| Formula | Space group | System | Method | Remark | Result | lab value |
|---|---|---|---|---|---|---|
| MnAu2 | I4/mmm | -3% biaxial strain in the (001) plane | DFT (PBEsol) | doubtful | unit-cell edge length c 9.086 Å; distance from Mn to its farthest first-shell neighbor 3.108 Å | unstrained MnAu2 (MoSi2 type, I4/mmm): a = 3.37, c = 8.78 Å |
| tetragonal ZrTa$_7$C$_8$ | I4/mmm, tetragonal | -2.4% equibiaxial strain in (001) | DFT (PBEsol) | - | strain-induced change in total energy 36.02 meV atom⁻¹; mean in-plane stress σ$_∥$ (positive = tensile) -22.54 GPa | - |
| tetragonal Fe$_2$Pt$_2$Ni | I4mm, tetragonal | - | DFT (PBE) | - | magnetization M 1.36 μB per atom | - |
| VSiC2 | P63mc | -1.5% uniaxial strain along [1-100] | r2SCAN+rVV10 | - | density of electronic states g(E) within roughly 0.2 eV on either side of the Fermi level 0.463 states/eV per atom | - |
| orthorhombic ordered Hf$_{1.5}$Zr$_{0.5}$N | Amm2, orthorhombic | +0.75% equibiaxial strain in (100) | DFT (PBE) | - | calculated band-gap energy 0.00 eV | - |
| tetragonal CoCu$_2$Sn | P4mm, tetragonal | - | DFT (PBE) | - | volume per atom 14.6 Å³/atom | - |
| hexagonal HfCo$_6$Ge$_6$ | P6/mmm, hexagonal | +2.4% equibiaxial strain in (0001) | DFT (PBEsol) | - | calculated band-gap energy 0.00 eV | - |
| tetragonal WRe$_3$ | P4/mmm, tetragonal | - | DFT (PBEsol) | doubtful | average band velocity magnitude at E$_F$ 6.396 10⁵ m/s | - |
| BiSbSe$_3$ | - | isolated sheet, ε$_{biax}$ = +4.8% in plane | DFT (PBEsol) | - | lowest ω$_{opt}$(Γ) (< 0 if imaginary) 43.88 cm^-1 | - |
| rhombohedral ordered CoGe$_{0.25}$Si$_{0.75}$ | R3, rhombohedral | at a pressure of 12 GPa | DFT (r2SCAN) | - | lattice parameter along the a axis 6.157 Å; unit-cell edge length c 7.595 Å; ρ 7.843 g/cm³; mean nearest-neighbour distance 2.283 Å; distance from cobalt to the closest atom in its first coordination shell 2.272 Å; distance from Co to its farthest first-shell neighbor 2.716 Å | - |
| tetragonal NaTi$_2$CAs | P4mm, tetragonal | uniaxial strain ε = -1.2% along [100] | RPBE | - | strain-induced change in total energy 0.865 meV atom⁻¹; uniaxial stress (tension positive) -1.015 GPa | - |
| wurtzite cadmium(II) telluride | - | wurtzite-type initial configuration | bond-order (force field) | - | single-crystal elastic constant C44 14.09 GPa; ν$_H$ 0.313; longitudinal wave speed c$_L$ in a polycrystal 3.151 km s⁻¹; transverse sound velocity v$_t$ of the polycrystalline aggregate 1.644 km s⁻¹; elastic Debye temperature θ$_D$ 168.8 K | CdTe (F-43m): Debye temperature 162 K; CdTe (zincblende, F-43m): Poisson's ratio 0.41, longitudinal speed of sound 3.35 km/s, transverse speed of sound 1.7 km/s (300 K) |